Calculated properties

DFT-LDA predicts that an isolated sheet of Sb2Te3 in R-3m (2 layers) has a cleavage energy of 0.41 J m⁻².
rSCAN gives a neutral Si interstitial in HfPdSi in Pnma (24-atom cell, from the pure elements) (remark: doubtful: it includes the strain energy of another functional's geometry) a formation energy E_f of 4.12 eV.
PET-OMAD-S (machine-learned potential) predicts that a Zn_Mg center in MgAl3 in Cmmm (1 in 8) has an energy of substitution of 0.05 eV.
MACE-MPA-0 (machine-learned potential) gives a neutral N vacancy (next to 3 Ga and 1 In) in InGa3N4 in Amm2 (under -0.5% of biaxial strain in the (010) plane ({110} on the underlying cubic axes), 32-atom cell, from the pure elements) a formation energy E_f of 2.22 eV.
PBEsol+D3 predicts that Bi4Sb4Te5Se7 in P2/m (remark: doubtful: it includes the strain energy of another functional's geometry) has an energy of mixing ΔE_mix (reference states: BiSbTe3 and BiSbSe3, both in space group C2/m) of -3.901 meV/atom.
DFT-LDA predicts that a Ta_Zr^× center in HfTa2ZrSi4 in Pmm2 (32-atom cell) has a N(E) within ~0.4 eV of E_F of 0.461 states/eV per atom.
PET-OMat-S+D3(BJ) (machine-learned potential) predicts that SnGe4Si in P3m1 has a formation enthalpy of 0.06 eV per atom.
GGA-PBEsol gives SnSi7 in R3m a unit cell dimension a of 3.932 Å and a c-axis length of 38.75 Å.
r2SCAN+D4 gives an isolated sheet of Sb4SSe2Te3 in Cm (3 layers) a theoretical VBM–CBM gap of 0.34 eV.
optB88-vdW predicts that a (110)-oriented film of SrF2 (about 8 Å thick, with Pb for the outermost Sr) has a VBM depth below vacuum of 6.30 eV.
r2SCAN+D3(BJ) predicts that PbSnP2 in P3m1 has an average volume per atom of 30.5 A^3/atom.
GGA-PBEsol predicts that InGa5N6 in P31m has a ρ of 6.328 g/cc, a mean distance to the closest neighbouring atom of 1.958 Å, a unit cell dimension a of 5.614 Å, a c-axis length of 5.264 Å, an average distance between In and its 4 nearest neighbours of 2.138 Å and an average distance between Ga and its 4 nearest neighbours of 1.953 Å.